Computed values

With r²SCAN+rVV10, we obtain for a free-standing (001)-cut membrane of rutile-structured GeO2 (P42/mnm) comprising 6 cationic layers (clean slab) (remark: not checked against measurements; the k-mesh can miss a band edge) an electron affinity (from the bulk band edge, mean of both faces) of 4.86 eV. Calculations on a Zn atom (bonded to 4 O at 1.88 to 2.02 Å) in amorphous InGaZnO4 (defect-free, quenched sample 3) with LAK on r²SCAN geometries (remark: such values missed their lab check; a learned potential made the glass) yield a quadrupole coupling C_Q of ⁶⁷Zn of 18.7 MHz. With rev-vdW-DF2, we obtain for the reaction Cu(Cp)* + H* → Cu* + CpH* on Al-terminated θ-CuAl2(001) (remark: this method missed its lab check; the saddle is only one stage's, and another may be higher; DFT didn't follow the whole path) an activation barrier from the separately adsorbed reactants of 0.84 eV. With DFT (r2SCAN), we obtain for an In atom (bonded to 5 O; to 6 O without the defect; 3.14 Å from the defect) at an O vacancy (charge +2; the missing O was bonded to 2 In and 2 Zn; nearest metals Zn at 2.2 Å, Zn at 2.7 Å, In at 2.9 Å, Ga at 3.1 Å and Ga at 3.1 Å) in amorphous In-Ga-Zn-O (In:Ga:Zn = 3:1:1) (remark: such values missed their lab check, which had only other elements; a learned potential made the glass) a quadrupole coupling C_Q of ¹¹⁵In of 238 MHz and a field-gradient asymmetry η of 0.20. With DFT (r2SCAN), we obtain for the sigma-17 [1-10] symmetric tilt boundary on (223) in face-centred cubic Rh (remark: this method missed its lab check) a grain boundary energy of 1.18 J/m² and an excess volume per area of 0.19 Å. With r²SCAN+rVV10, we obtain for P21/c HfO2 with 3.12% of the cations replaced by Al and 3.12% by Nb (zero external stress, random alloy modelled by one Hf30AlNbO64 SQS) a monoclinic angle of 99.1 degrees and a volume per cation site of 34.02 Å³. Calculations on a P interstitial in Mo (Im-3m) (ground-state configuration, P adjacent to 6 Mo, P2 gas as the P reservoir) with DFT (r2SCAN) (remark: not checked against measurements) yield a solution energy (without zero-point energy) of 2.93 eV and a solution energy (with zero-point energy) of 3.00 eV. Calculations on the initial uptake of tetrakis(dimethylamido)hafnium after the inhibitor acetylacetone (enol) (100 Pa; a layer with a one-molecule gap in each cell wherever it stays) on adsorbate-free TiN(100) paired with non-crystalline HfO2 bearing 6.7 OH per square nanometre (precursor partial pressure 10 Pa) with transition-state theory on r²SCAN+rVV10 (no better than guessing on published processes) (remark: this method missed its lab check on sticking probabilities; first steps on ideal surfaces, not a film's selectivity; one patch of a glass that a learned potential made; the limits are for a further step that takes 1 s or no time; this approach missed its lab check on selectivity; uptake on HfO2 is rough; uptake on TiN(100) may be too low) yield a lower limit of log10 of the uptake rate on TiN(100) over that on HfO2 (150 °C) of -11.5, a lower limit of log10 of the uptake rate on TiN(100) over that on HfO2 (250 °C) of -11.6, a lower limit of log10 of the uptake rate on TiN(100) over that on HfO2 (350 °C) of -12.0, a upper limit of log10 of the uptake rate on TiN(100) over that on HfO2 (150 °C) of -0.8, a upper limit of log10 of the uptake rate on TiN(100) over that on HfO2 (250 °C) of 0.0 and a upper limit of log10 of the uptake rate on TiN(100) over that on HfO2 (350 °C) of -0.2. With r²SCAN on r²SCAN+rVV10 geometries, we obtain for a P atom (in Cl2P; bonded to 2 Cl, and to Si of the surface) of reacted PCl3 (split into Cl2P (on Si) and Cl (on Si)) on Si(100)-(2×1) with two H atoms per dimer, one at each end (at a coverage of 0.85/nm²) (remark: other products may be lower; less sure, as electrons probably drifted into a level that the hole pulls down) a Bader charge of P (with the core hole, counting its charge) of 0.25 e and an adsorbate's gain of Bader electrons with the core hole (which overstates the charge transfer) of 0.44. Calculations on Ca/Si co-substituted wurtzite AlN with cation-site fractions of 25% Ca and 25% Si (zero external stress, random alloy modelled by one Al24Ca12Si12N48 SQS) with DFT (r2SCAN) yield a static permittivity perpendicular to c (at fixed strain) of 10.45 and a static permittivity along c (at fixed strain) of 13.09. Calculations on a Si dangling bond (backed by three Si) (charge 0; spin moment 1 μB; 0.7 Å into the Si from the Si/SiO2 interface at the channel's lower face; nearest its centre are Si at 0.0 Å, Si at 2.3 Å and Si at 2.3 Å) in a stack of Si(001)-supported HfO2/SiO2 containing La dopants with PBEsol on HSE06 geometries (remark: atoms' shifts narrowly missed their lab check; one small model of the interface) yield an initial-state Si 2p binding-energy shift caused by the defect (one atom 3.4 Å from the defect's centre, the higher in value of 2 sorts there) of 0.08 eV, an initial-state O 1s binding-energy shift caused by the defect (one atom 3.5 Å from the defect's centre) of 0.00 eV, an initial-state Si 2p binding-energy shift caused by the defect (one atom 3.6 Å from the defect's centre) of 0.00 eV, an initial-state Si 2p binding-energy shift caused by the defect (mean over 2 atoms 3.7 Å from the defect's centre) of 0.00 eV, an initial-state O 1s binding-energy shift caused by the defect (one atom 3.7 Å from the defect's centre) of 0.00 eV and an initial-state O 1s binding-energy shift caused by the defect (one atom 3.8 Å from the defect's centre) of -0.01 eV. Calculations on gaseous GaCl(NEt2)⁺ (singlet, cation of: chloro(diethylamido)gallium) with ωB97X-D3(BJ) (remark: the ion is at best metastable) yield a Hirshfeld charge on the Ga atom of 0.71 e, a Hirshfeld charge on the Cl atom of -0.02 e and a Hirshfeld charge on the diethylamido ligand of 0.31 e. Calculations on the cleavage of the Hf–O bond by aqueous F⁻ in the Hf(OH)3-OHf(OH)3 cluster model of HfO2 (1 further explicit water, etchant at 1 mol/L, a path on which the metal first binds the new group) with ωB97M-V/SMD//B3LYP-D4 (remark: this method missed its lab check; includes the metal's uptake of water; the metal may hold too few waters; with so few waters the separated reactants lie too high, so the etchant seems too reactive; forms with a further bridge, which can be much lower, were left out) yield a Gibbs energy of the reactant complex relative to the separated reactants (25 °C) of -37.4 kJ/mol, a Gibbs energy of the first transition state relative to the separated reactants (Hf-F forms, 25 °C) of -33.5 kJ/mol, a Gibbs energy of the first intermediate relative to the separated reactants (with the bond whole and a new group other than water on the metal, 25 °C) of -105.7 kJ/mol, a Gibbs energy of the second transition state relative to the separated reactants (H transfer, 25 °C) of -47.4 kJ/mol, a Gibbs energy of the second intermediate relative to the separated reactants (with the bond whole and a new group other than water on the metal, 25 °C) of -107.7 kJ/mol and a Gibbs energy of the third transition state relative to the separated reactants (Hf-O breaks, 25 °C) of -43.5 kJ/mol. With PBEsol ΔSCF on r²SCAN+rVV10 geometries, we obtain for a surface O atom (bonded to Si, and to Si of the adsorbate; 0.1 Å above the adsorbate-free surface's top heavy atom) beside the adsorbed product of the step O-SiH2(NEt2)* + N2O → O-SiH(NEt2)(OH)* + N2 (earlier: SiH2(NEt2)2 binds at O-H and loses NEt2 as HNEt2) on α-cristobalite SiO2(101) with 4.9 single silanols per nm² (coverage 0.61 per nm²) (remark: its lab check passed, but had no case like this; the product may have lower forms) a core-level O 1s binding energy (from the vacuum level of the adsorbate-free surface, calibrated to one measured line) of 537.87 eV and a core-level O 1s binding-energy shift (relative to the substrate's own line) of -0.08 eV. Calculations on the reaction Si-CH3 + HF → Si-F + CH4 of one molecule with one Si-CH3 bond in hydrogenated amorphous silicon carbonitride (SiCN:H) with 39% H (modelled as Si36N22C28H54) (at one 1.86 Å bond picked for a low transition state, with the attacked Si bonded to 2 N and 2 C, and the leaving C to 3 H and 1 Si at angles of 110°, 111° and 112° to the bond) with transition-state theory on r²SCAN+rVV10 (remark: not checked against measurements; the glass is a bond-switching model; no tunnelling or back reaction) yield a log10 of the prefactor in s⁻¹ (including the zero-point term, 900 °C) of 12.5. With r²SCAN+rVV10, we obtain for a wurtzite-phase AlN (0001) layer between two grounded C-terminated TaC (111) contacts (MFM stack with abrupt interfaces, single-domain FE of 8 cation layers, rock-salt-phase TaC strained to the FE lattice) (remark: not checked against measurements) a lower principal strain of the electrode to fit the film (positive if tensile) of -1.5 % and a higher principal strain of the electrode to fit the film (positive if tensile) of -1.5 %. With DD-PBE0 on HSE06 geometries, we obtain for As substituting for O in β-Ga2O3 (0 charge state, spin-1/2, at the O site with 3 Ga neighbors at an average distance of 1.91 Å, near-Cs symmetry) (remark: this charge is never the stable one) a net spin on all the As atoms of 0.61 electrons, a net spin on all the Ga atoms of 0.10 electrons and a net spin on all the O atoms of 0.29 electrons. Calculations on yttrium-doped HfO2, monoclinic P21/c polymorph, 12.5% cation-site substitution, 3.12% of O sites vacant as compensation (zero external stress, random alloy modelled by one Hf28Y4O62 SQS) with DFT (PBEsol) yield a shortest edge of the pseudocubic cell of 5.146 Å, a middle edge of the pseudocubic cell of 5.193 Å and a longest edge of the pseudocubic cell of 5.300 Å. With HSE06 on r²SCAN geometries, we obtain for an O atom (bonded to 1 In, 1 Ga and 1 Zn; to 2 In, 1 Ga and 1 Zn without the defect; 2.46 Å from the defect) at an O vacancy holding one H (charge +1; as H on metal; the missing O was bonded to 1 In, 1 Ga and 1 Zn; nearest metals Ga at 1.7 Å, Zn at 2.1 Å, In at 2.1 Å, In at 3.6 Å and In at 3.8 Å) in amorphous In-Ga-Zn-O (In:Ga:Zn = 2:1:1) (remark: such values missed their lab check; a learned potential made the glass) a quadrupole coupling C_Q of ¹⁷O of 4.42 MHz. With LC-ωPBE-D3(BJ)/SMD//B3LYP-D4, we obtain for the H3PO4-promoted aqueous-phase hydrolysis of the Si-N linkage in the Si(CH3)3-NHSiH3 cluster representing SiCN (1 M etchant, +3 explicit H2O, direct reaction, no adduct formed) (remark: this method missed its lab check; ωB97M-V's Si-N barriers are far below those from measured etch rates) a Gibbs energy barrier at 25 °C (largest rise from the reactants or any minimum reached first) of 47.8 kJ/mol and a log10 of the Eyring rate per bond in s⁻¹ (25 °C, 1 mol/L of etchant) of 4.4. Calculations on the etch step (*N)2(*NH)Si(NH2) + HF(g) + HF(g) → (*N)2(*NH)SiF + HF(g) + NH3(g) (HF replacing NH2, with a second HF as the proton's relay) on β-Si3N4(0001) surface with 6.0 NH2 and 6.0 NH groups per nm² (1.50 nm² supercell) with r²SCAN+rVV10 (remark: the saddle covers only a later part of the step) yield a zero-point correction to the activation barrier (from an intermediate) of 0.03 eV and a zero-point correction to the transition-state energy (relative to the separated reactants) of 0.23 eV. Calculations on N on O's site next to N on O's site in wurtzite ZnO (P63mc) (in its lowest form at each charge) with DFT (r2SCAN) (remark: the pair may not be bound; not checked against measurements) yield a relaxation volume (charge -2, Fermi level at the valence band top) of 1.1 Å³, a relaxation volume (charge -2, Fermi level at the conduction band bottom) of -2.2 Å³, a slope of the formation energy with tensile biaxial strain in the (001) plane (charge -2, Fermi level at the valence band top) of 4 meV/%, a slope of the formation energy with tensile strain under uniaxial stress along [100] (charge -2, Fermi level at the valence band top, minimum over orientations) of -6 meV/% and a slope of the formation energy with tensile strain under uniaxial stress along [100] (charge -2, Fermi level at the valence band top, maximum over orientations) of 5 meV/%. Calculations on the gas-phase dissociation Rh(MeCp)(cod) → Rh(MeCp) + cod (cod: 1,5-cyclooctadiene) with B2GP-PLYP-D3(BJ)//ωB97X-D3(BJ) (remark: not checked against measurements) yield a bond dissociation energy at 0 K of 4.28 eV. With RPBE//r²SCAN+rVV10, we obtain for the reaction O(surface) + 2 HF(g) → 2 F(surface) + H2O(g) on initially bare α-Al2O3(0001), after replacing 0.7 O per nm² by 2 F each (1.37 nm² cell) (remark: not checked against measurements) a mean reaction energy (from zero up to this coverage) of -2.40 eV. Calculations on an adsorbed gold cluster of 4 atoms on single-layer WSe2 (best structure from the search, no reaction with the substrate) with r²SCAN+rVV10 (remark: this method missed its lab check) yield a binding energy per atom against isolated adatoms (positive if bound) of 1.32 eV, an energy to detach one atom as an isolated adatom of 2.14 eV, an energy per atom relative to the bulk metal of 1.55 eV, a binding energy per atom against free atoms (positive if bound) of 2.27 eV and an energy to split into adsorbed clusters of 2 and 2 atoms of 1.33 eV. Calculations on SiCl adlayer on the Si-terminated NiSi2 (111) facet (supercell area of 1.15 nm²) with rev-vdW-DF2 (remark: lies above a mixture of thinner and denser layers in rev-vdW-DF2) yield a work function (1.7 per nm²) of 4.92 eV, a mean Bader charge per adsorbate (1.7 per nm²) of 0.04 e, a work function (6.1 per nm²) of 5.02 eV, a mean Bader charge per adsorbate (6.1 per nm²) of 0.07 e, a work function (9.5 per nm²) of 5.55 eV and a mean Bader charge per adsorbate (9.5 per nm²) of 0.05 e. With ωB97X-D3(BJ), we obtain for gaseous SiF2BrI (name: bromodifluoroiodosilane) a Si-F distance (center to ligand) of 1.580 Å, a Si-Br distance of 2.172 Å, a Si-I distance of 2.376 Å, a Br-Si-F angle of 109 degrees, a Br-Si-I angle of 112 degrees and a F-Si-F angle of 107 degrees. With DFT (r2SCAN), we obtain for an H atom (neighbours Ga at 1.65 Å (which has 4 O), Ga at 2.05 Å (5 O); nearest O at 2.52 and 2.62 Å) at an O vacancy holding one H (charge 0; as H on metal; the missing O was bonded to 3 Ga; nearest metals Ga at 1.8 Å, Ga at 2.0 Å, Ga at 2.7 Å, Ga at 3.1 Å and Ga at 3.4 Å) in amorphous In-Ga oxide (In:Ga = 1:5) (remark: a learned potential made the glass; this form is never the stable one in HSE06) a net s spin on the atom (in its PAW sphere) of 0.002 electrons. With HSE06-D3(BJ)//r²SCAN+rVV10, we obtain for the reaction O-H* + RuO4 → O* and (RuO4·H)* on amorphous WO3 with 4.1 OH per nm² (a model of tungsten's native oxide) (1.46 nm² cell) (remark: not checked against measurements; one patch of a glass that a learned potential made) a reaction energy (from the separated reactants to the adsorbed products) of 0.52 eV. Calculations on a surface O atom (bonded to 3 Ru, and to Ga of the adsorbate; level with the adsorbate-free surface's top heavy atom) beside intact adsorbed GaMe3 on (2×2)-O/Ru(0001) (0.25 ML, hcp hollow) (at a coverage of 0.99/nm²) with r²SCAN ΔSCF on r²SCAN+rVV10 geometries (remark: its lab check passed, but had no case like this; at best metastable, as a reacted form is lower) yield a core-level O 1s binding energy (from the Fermi level, calibrated to one measured line) of 530.39 eV. Calculations on an O vacancy decorated with H and F near the interface of amorphous Al2O3 on amorphous InGaZnO4 (in the amorphous Al2O3, 2.0 Å away from interface 1) with DFT (r2SCAN) (remark: one site in one model; shallow levels aren't counted) yield a stable charge across the gap of amorphous InGaZnO4 of 2 e. Calculations on SrNiGe (Pnma) (geometry optimized at the r²SCAN level, axis convention b < a < c) with DFT (r2SCAN) yield a mean Fermi velocity of 3.26 ×10⁵ m/s.